Computed values

With r2SCAN ΔSCF on r2SCAN+rVV10 geometries, we obtain for an O atom (in C12H10Co2O6; bonded to C, and to Hf of the surface; O-C 1.25 Å, O-surface Hf 2.14 Å) of reacted dicobalt hexacarbonyl tert-butylacetylene (rearranged) on clean monoclinic HfO2(-111) surface (coverage 0.76 per nm²) (remark: its lab check passed, but had no case like this; other products may be lower) an initial-state part of the O 1s shift (relative to the substrate's own line) of 1.36 eV.
With r2SCAN meta-GGA, we obtain for an O vacancy with added 2 H near the interface of SiO2 on Si0.75Ge0.25(110) strained to Si (0.3 Å into the amorphous SiO2 from interface 1) (remark: one site in one model; not checked against measurements) a binding energy (positive if bound) relative to 2 free H atoms (charge 0 before and after) of 5.28 eV, a binding energy (positive if bound) relative to 2 free H atoms (Fermi level at the VBM of Si0.75Ge0.25) of 5.28 eV, a binding energy (positive if bound) relative to 2 free H atoms (Fermi level at mid-gap of Si0.75Ge0.25) of 5.28 eV and a binding energy (positive if bound) relative to 2 free H atoms (Fermi level at the CBM of Si0.75Ge0.25) of 5.28 eV.
With PBEsol + non-self-consistent spin-orbit coupling on rescaled r2SCAN geometries, we obtain for Al3Zr [I4/mmm] (D023 structure) (remark: not checked against measurements) a bulk ballistic conductance per area at 300 K (along [1-1-1]) of 0.315 ×10¹⁵ S/m².
Calculations on gaseous ZrH2Cl (name: chlorodihydridozirconium) with G0W0@ωB97X-D3(BJ)//ωB97X-D3(BJ) (remark: not checked against measurements; a structure keeps a stray imaginary mode) yield a binding energy of occupied level 7 (counted from the highest, with levels of like energy grouped) of 37.7 eV and a binding energy of occupied level 8 (counted from the highest, with levels of like energy grouped) of 38.4 eV.